r²SCAN+rVV10 gives La7Te8 (lanthanum telluride) (space group No. 225) an energy of formation of -1.8 eV per atom.
Boltzmann equation in r²SCAN, with Sn's mass set to 178.5 predicts that HfSnO4 (hafnium tin oxide) (space group No. 31) (temperature: 300, grain: 20, mass of: Sn, mass: 178.5) has a mean lattice thermal conductivity in grains of 20 nm at 300 K by the Boltzmann equation in r2SCAN, with one element's mass changed of 8.11 W/(m K).
r²SCAN predicts that Sc2Mo3Ni intermetallic (space group No. 166) has a calculated band gap of 0.0 eV.
r²SCAN gives TlYHgTe3 (thallium yttrium mercury telluride) (space group No. 63) a shear modulus of 9 GPa and a Young's modulus of 24 GPa.
r²SCAN gives ZrSnO4 (zirconium tin oxide) (space group No. 13) (temperature: 300) a lattice thermal conductivity in its best direction at 300 K by the Boltzmann equation in r2SCAN of 14.25 W/(m K), a mean lattice thermal conductivity with one isotope of each element at 300 K by the Boltzmann equation in r2SCAN of 12.72 W/(m K), a share of the heat-carrying phonons' scattering that is by four-phonon collisions at 300 K by the Boltzmann equation in r2SCAN of 2.6 %, a free path beyond which half of the heat is carried at 300 K by the Boltzmann equation in r2SCAN of 49.3 nm, a lattice thermal conductivity along a at 300 K by the Boltzmann equation in r2SCAN of 14.13 W/(m K) and a lattice thermal conductivity along b at 300 K by the Boltzmann equation in r2SCAN of 10.30 W/(m K).
r²SCAN predicts that LaFe6Pt2InSb24 (space group No. 148) has a net moment of 0.0 μB per atom.
r²SCAN predicts that Bi2S3 (bismuth trisulfide) (space group No. 12) has an electronic permittivity by r2SCAN of 10.24. Experimentally, Bi2S3 (orthorhombic, Pnma) has an electronic permittivity of 10.9.
AMSET without the carriers' screening of phonons (r²SCAN's bands fitted to HSE06's, with spin-orbit coupling) gives InRhS3 (indium rhodium sulfide) (space group No. 141) (temperature: 600, bands: hse06, carriers: electrons, doping: 19) a Seebeck coefficient with 10¹⁹ electrons per cm³ at 600 K by AMSET of -300 μV/K, a peak power factor with electrons at 600 K by AMSET of 7.2 μW/(cm K²), a peak power factor with electrons at 600 K by AMSET along the best axis of 8.3 μW/(cm K²), a ratio of the best axis's peak power factor with electrons at 600 K by AMSET to the worst axis's at that doping of 1.7 and a peak figure of merit with electrons at 600 K for an assumed lattice of 0.35.
HSE06 predicts that Bi3ScS6 (space group R-3) has a calculated least direct gap of 2.37 eV.
PBEsol predicts that a (114) slab of ScTiRu2 intermetallic (space group No. 123) has a work function of 3.8 eV.
r²SCAN predicts that K5TaO4 (potassium tantalum oxide) (space group No. 125) has a volume of 28 Å³ per atom.
HSE06, on the structure from r²SCAN, of the electrons alone, at long wavelengths gives SrHg3B4O10 (space group No. 1) a birefringence in HSE06 of 0.259 and a refractive index in HSE06 of 1.760.
HSE06, on the structure from r²SCAN+U gives Mn2TiO6 (space group P42/mnm) an electronic permittivity of 7.52.
r²SCAN, at 300 K with vibrations predicts that ZrSn3O8 (space group Pmn21) has a volume at 300 K with vibrations by r2SCAN of 12.37 Å³ per atom.
r²SCAN predicts that Ti2Nb intermetallic (space group No. 191) has a volume of 18 Å³ per atom.
DD-r²SCANH with spin-orbit coupling gives RhSnSbO6 (space group Cmmm) a calculated band gap of 2.7 eV.